r2SCAN+D3 predicts that HgAuSCl in P2$_1$/m, #11 has a computed energy gap of 2.68 eV.

DFT-r2SCAN predicts that BaLu2O4 in P2/c has a computed energy gap of 3.83 eV.

DFT-HSE06 predicts that SrPbLuTaO$_6$ in R3, #146 has a computed energy gap of 4.76 eV.

DFT-HSE06 predicts that K$_2$TeO$_3$ in P31m, #157 has a computed energy gap of 4.60 eV.

Measurements on B2O3 (α, hexagonal, P3121) find a band gap of 9.0 eV. DFT-HSE06 gives beta-B$_2$O$_3$ in Cmc2$_1$, #36 a computed energy gap of 10.73 eV.

DFT-r2SCAN predicts that Li$_2$MnF$_6$ in I$\bar{4}$2d, #122 has a computed energy gap of 3.43 eV.

DD-r2SCANH with spin-orbit coupling gives NaMoO$_2$ in P$\bar{1}$, #2 a computed energy gap of 1.92 eV.

DFT-r2SCAN gives RbCuI4 in P42/m a computed energy gap of 1.03 eV.

DFT-HSE06 gives Ca$_2$SCl$_2$ in P$\bar{3}$m1, #164 a computed energy gap of 4.81 eV.

DFT-r2SCAN predicts that Li$_2$ZrV$_2$O$_5$ in C2/m, #12 has a computed energy gap of 1.32 eV.

Experimentally, KTaO3 (perovskite, Pm-3m) has a band gap of 3.5 eV. DFT-HSE06 predicts that KTaO$_3$ in Ima2, #46 has a computed energy gap of 5.31 eV.

DFT-HSE06 predicts that NaBe$_2$(BO$_3$)F$_2$ in R32, #155 has a computed energy gap of 8.38 eV.